According to RPBE, an O_3≡Si• defect near the SiO₂/Si(001) interface (model 4) (3.3 Å into the amorphous SiO2 from interface 1, total charge 0, reaction: Si• + HF → Si-F + H) (remark: one path at one site in one model; not checked against measurements) has an energy of the separated products relative to the separated reactants of -0.58 eV. According to r2SCAN+rVV10, a Si dangling bond (backed by one Ge, one O and one Si) near the interface of SiO2 on Si0.5Ge0.5(001) strained to Si (0.7 Å into the Si0.5Ge0.5 from interface 2, total charge 0, reaction: Si• + HF → Si-F + H) (remark: one path at one site in one model; an end point may not be fully relaxed; not checked against measurements) has an energy of the separated products relative to the separated reactants of 0.11 eV. According to RPBE, a germanium dangling bond back-bonded to three germanium atoms near the interface of GeO₂ with Ge(111) (1.0 Å into the Ge from interface 1, total charge 0, reaction: Ge• + H2 → Ge-H + H) (remark: one path at one site in one model; may include a change elsewhere in the stack; not checked against measurements) has an energy of the separated products relative to the separated reactants of 1.81 eV. At the RPBE level, a C3≡Si• dangling bond near the SiO₂/4H-SiC polar-face interfaces, model 3 (0.6 Å into the 4H-SiC from interface 1, the Si face, (0001), of 4H-SiC against SiO2, total charge 0, reaction: Si• + HF → Si-F + H) (remark: one path at one site in one model; not checked against measurements) shows an energy of the separated products relative to the separated reactants of -0.24 eV.